Calculated properties

| Crystal | Symmetry | Case | Theory | Remark | Result |
|---|---|---|---|---|---|
| corundum (Al2O3) | - | Al interstitial, charge -2, spin 1/2, about C3 symmetry, nucleus: Al with 3 O at 1.89 Å, part of the defect and with the most spin | r2SCAN on HSE06 geometries | the state is in doubt | quadrupole coupling eQVzz/h of ²⁷Al -31.3 MHz; net spin on the atom (in its Voronoi cell) 0.328 electrons |
| wurtzite AlN | P63mc | C on Al's site, charge +2, spin 1/2, about Cs symmetry, nucleus: Al with 4 N at 1.88 to 1.90 Å, 3.37 Å from the atom with the most spin | HSE | - | quadrupole coupling eQVzz/h of ²⁷Al 1.81 MHz; field-gradient asymmetry η 0.09; net spin on the atom (in its Voronoi cell) -0.001 electrons |